Crystal; System; Functional; Remark; Electronic contribution to the reaction energy [eV]; ΔG at 200 °C with each gas at 1 bar [eV]; ΔG at 300 °C with each gas at 1 bar [eV]; ΔG at 400 °C with each gas at 1 bar [eV]
MoI4 (g) + 4 BH3 (g) = Mo (s) + 4 BH2I (g) + 2 H2 (g); -; r²SCAN+rVV10//rev-vdW-DF2; this method missed its lab check, putting depositions too far uphill; -1.44; -2.10; -2.22; -2.33
the reaction Cu(P(CH3)3)Cp(g) + 25/2 O3(g) → Cu(s) + P(CH3)3(g) + 5 CO2(g) + 25/2 O2(g) + 5/2 H2O(g); -; RPBE//rev-vdW-DF2; this method missed its lab check, putting depositions too far uphill; -44.79; -49.62; -50.68; -51.70
reaction Ti(N(CH3)2)2Cl2(g) + 8 SiH2I2(g) → TiSi2(s) + 4 SiI4(g) + 2 CH3NCH2(g) + 2 SiH3Cl(g) + 6 H2(g); -; optB88-vdW//rev-vdW-DF2; this method missed its lab check, putting depositions too far uphill; 3.07; 0.39; -0.07; -0.54
reaction Rh(MeCp)(chd)(g) + 3/2 O3(g) → Rh(s) + cyclo[C(CH2)CHCHCHCH](g) + C6H6(g) + 3/2 O2(g) + 3/2 H2O(g); chd: 1,3-cyclohexadiene; rev-vdW-DF2; this method missed its lab check, putting depositions too far uphill; -4.48; -6.41; -6.80; -7.18
reaction Ir(CH2CHCH2)(CO)3(g) + 3/4 N2H4(g) → Ir(s) + 3/2 C2H4(g) + 3 CO(g) + H2(g) + 3/4 N2(g); -; rev-vdW-DF2; this method missed its lab check, putting depositions too far uphill; 1.92; -1.55; -2.17; -2.78